DFT (PBEsol) predicts that a (10-10)-oriented slab of dirubidium oxide (about 14 Å thick, with K for the outermost Rb) has a nearest-neighbor distance averaged over all atoms of 2.626 Å, a separation of the outermost nuclei along the surface normal of 13.05 Å and a nearest-neighbour separation between a substitutional atom and the host film of 2.494 Å. r2SCAN meta-GGA gives Nb2B3 (space group Cmcm) a density of electronic states g(E) within roughly 0.4 eV on either side of the Fermi level of 0.275 states/eV per atom.